Calculated properties

## EuGaNi2 in P63/mmc
AM05+U results
magnetic moment: 1.77 μB per atom

## F6MnSr2 in Cmce
DFT-HSE06 results
magnetic moment: 0.56 μB per atom

## CoMgMnPt in F-43m
DFT-r2SCAN results
magnetic moment: 1.28 μB per atom

## Ba2CaRuSe6 in I4/m
DFT-PBEsol results
magnetic moment: 0.03 μB per atom

## LaO6RuSr2 in P-1, in the unit cell of Ba2LaRuO6
DFT-PBEsol results
magnetic moment: 0.30 μB per atom

## CuFeIr6 in P4/mmm, ε_[110] = -2.4%, uniaxial
DFT (LDA) results
magnetic moment: 0.00 μB per atom

## tetragonal O4V2Zn
MS-B86bl results
magnetic moment: 0.00 μB per atom

## MnPdS3Se in Cm, ε_[010] = +0.8%, uniaxial
DFT-HSE06 results
magnetic moment: 0.50 μB per atom

## Ni13Pd3 in P-6m2
SOGGA results
magnetic moment: 0.57 μB per atom

## MgCr2TaO6 in R3, on the lattice of MgV2TaO6
DFT-HSE06 results
magnetic moment: 0.70 μB per atom

## Heusler Co2GeMn, (001)-plane biaxial strain: -1.5%
MS-PBEl results
magnetic moment: 1.25 μB per atom
experiment: unstrained Co2GeMn (Fm-3m): saturation moment per atom 1.27 μB (low temperature compared to Tc, SQUID magnetometry)

## Sr3LaTa2Fe2O12 in P1, spins alternating (001) planes
DFT-PBEsol results
magnetic moment: 0.00 μB per atom